Computed values

At the r2SCAN level, Co6BP (C2) shows a magnetic moment of 1.0 μB per atom.
According to r2SCAN+U, CdNi2TeO6 (R3) has a magnetic moment of 0.0 μB per atom.
At the r2SCAN+U+rVV10 level, CuPO3F·2H2O (P21/c) shows a magnetic moment of 0.0 μB per atom.
According to r2SCAN+U, RaMoF5 (P212121) has a magnetic moment of 0.0 μB per atom.
According to r2SCAN, KRuF6 (R-3m) has a magnetic moment of 0.0 μB per atom.
According to r2SCAN+U, CePaMoO6 (P-31c) has a magnetic moment of 0.3 μB per atom.
At the r2SCAN level, Y2CoIrAl (Imm2) shows a magnetic moment of 0.2 μB per atom.
At the r2SCAN level, Co3NiPt12 (P4/mmm) shows a magnetic moment of 0.7 μB per atom.
At the r2SCAN level, NaBa3Os2O9 (P63/mmc) shows a magnetic moment of 0.2 μB per atom.
At the r2SCAN+U level, Li4FeGeO6 (C2) shows a magnetic moment of 0.0 μB per atom.
According to r2SCAN, V2Pd9Sb (P4/mmm) has a magnetic moment of 0.0 μB per atom.
According to r2SCAN+U, NaNpSn2Cl8 (P-1) has a magnetic moment of 0.3 μB per atom.
According to r2SCAN+U+rVV10, CsPbMnCl6 (P1) has a magnetic moment of 0.4 μB per atom.
At the r2SCAN level, Mg2CrRh9 (P4/mmm) shows a magnetic moment of 0.0 μB per atom.
At the r2SCAN level, Fe6GaSi (P4/mmm) shows a magnetic moment of 1.8 μB per atom.
According to r2SCAN+rVV10, K3TlPa2Se6 (C2/m) has a magnetic moment of 0.0 μB per atom.